We ran r2SCAN ΔSCF on r2SCAN+rVV10 geometries on a surface Ru atom (bonded to H and 9 Ru; 1.2 Å below the adsorbate-free surface's top heavy atom) beside intact adsorbed SiHMe3 on Ru(0001)-p(2×2)-O (θ = 1/4, hcp sites) (surface coverage 0.99 nm⁻²) (remark: its lab check passed, but had no case like this; at best metastable, as a reacted form is lower) and found that its EB(Ru 3d5/2) (EF = 0, calibrated to one experimental line) is 279.62 eV, its binding energy offset of the ruthenium 3d5/2 photoemission peak from the substrate's own peak is -0.37 eV, its initial-state part of BE(Ru 3d5/2) − BE(substrate Ru 3d5/2) is -0.37 eV and its screening component of the substrate-referenced ruthenium 3d5/2 binding-energy shift is 0.00 eV. When wurtzite AlN containing 4.17 at.% boron relative to total cations (biaxially strained (+1%) (0001) film, single Al46B2N48 SQS, coherent polarization reversal through the layered hexagonal phase) is calculated with DFT (LDA), the spontaneous polarization Ps (half the switched charge along c) is 133.1 μC/cm². We ran r2SCAN ΔSCF on r2SCAN+rVV10 geometries on a Zn atom (in C2H5Zn; bonded to C, and to 3 O of the surface) of reacted ZnEt2 (split into C2H5Zn (on O) and C2H5 (on Al)) on a-Al2O3 with OH coverage of 7.2 nm⁻² (surface coverage 0.45 nm⁻²) (remark: not checked against measurements; one small patch, and a learned potential made the glass; the surface is metastable, as it has a lower form; other products may be lower) and found that its core-level Zn 2p3/2 binding-energy shift (relative to Zn bonded to 2 C in gaseous ZnEt2) is -1.62 eV, its initial-state part of the Zn 2p3/2 shift (relative to Zn bonded to 2 C in gaseous ZnEt2) is -1.11 eV and its final-state (screening) part of the Zn 2p3/2 shift (relative to Zn bonded to 2 C in gaseous ZnEt2) is -0.51 eV. When (CH3)3CNH2 adsorbed on N-terminated ε-TaN(10-11) is calculated with rev-vdW-DF2, the ZPE change on adsorption is 0.07 eV, the Bader net charge Q_ads is 0.03 e, the ΔΦ (after minus before adsorption) at one adsorbate per 1.12 nm² is -0.94 eV and the highest harmonic vibrational frequency of the adsorbate is 3317 cm⁻¹. We ran r2SCAN+rVV10 on the reaction Al-N + NH3 → Al-NH2 + H-N of one molecule with one Al-N bond in AlN with an amorphous structure (minimum from a search over such bonds) (remark: barely checked against measurements; a learned potential made the glass; probably about 0.2 eV too low, to judge by coupled cluster on molecules; the search is unsure in glasses with a metal; the molecule may have easier ways to react; the attacked bond doesn't fully break) and found that its ΔE‡ (relative to the separated gas molecule and glass) is 0.01 eV. We ran rev-vdW-DF2//r2SCAN+rVV10 on the reaction [C2H3O2]* + Ru(tmm)(CO)3 → [C2H3O2]Ru(tmm)(CO)2* + CO (Ru(tmm)(CO)3 = tricarbonyl(trimethylenemethane)ruthenium) at a full inhibitor layer of acetic acid (bound by AcOH → C2H3O2* + H*; 3.2 per nm²) on bare C54-phase TiSi2(001) (in-plane cell area 1.57 nm²) (remark: not checked against measurements; the slab has a lower form) and found that its saddle-point energy relative to the isolated reactants is 1.20 eV, its activation barrier relative to the adsorbed state is 1.82 eV, its adsorbed-product state energy with respect to the isolated reactants is -0.37 eV and its reaction energy including product desorption, relative to the separated reactants is 0.70 eV. We ran r2SCAN+rVV10//rev-vdW-DF2 on c-CH2CH2CH2CH2CH on CoAl(110) with mixed Al/Co termination (remark: the same calculation in rev-vdW-DF2 missed its lab check; the slab's lower magnetic state isn't used) and found that its E_f (vs. CH4(g), H2(g)) is 3.85 eV. We ran hybrid DFT (HSE06) on the point defect Ti_{i} in 4H-carborundum (No. 186) (remark: a lower state may be missing; less sure for a partly filled d or f shell; the host's gap may be too narrow; this method missed its lab check) and found that its (3+/2+) thermodynamic transition level above the valence band edge is 0.73 eV, its (3+/2+) thermodynamic transition level below the conduction band edge is 2.41 eV, its (2+/+) thermodynamic transition level above the valence band edge is 1.89 eV, its (2+/+) thermodynamic transition level below the conduction band edge is 1.25 eV, its (+/0) thermodynamic transition level above the valence band edge is 2.82 eV and its (+/0) thermodynamic transition level below the conduction band edge is 0.32 eV.